DFT results

the reaction CFCl₂I(g) + e⁻ → CFClI⁺(g) + Cl(g) + 2e⁻ was studied in PBE0-D3(BJ)//ωB97X-D3(BJ), where its thermochemical threshold E_th(0 K) equals 10.99 eV.
Within CCSD(T)//ωB97X-D3(BJ), the gas-phase dissociative ionization e⁻ + C6H5F → Ph⁺ + F + 2 e⁻ (parent molecule: fluorobenzene) is found to have a thermochemical threshold E_th(0 K) of 13.64 eV.
Within PBE0-D3(BJ)//ωB97X-D3(BJ), the gas-phase dissociative electron attachment e⁻ + BCl3(PH3) → BCl2(PH3)⁻ + Cl (remark: not checked against measurements) is found to have a thermochemical threshold E_th(0 K) of 3.47 eV.
Within B2GP-PLYP-D3(BJ)//ωB97X-D3(BJ), the gas-phase dissociative electron attachment e⁻ + TiCp2Me → TiCpMe⁻ + Cp (remark: not checked against measurements; a ground state's spin is unsure) is found to have a thermochemical threshold E_th(0 K) of 3.91 eV.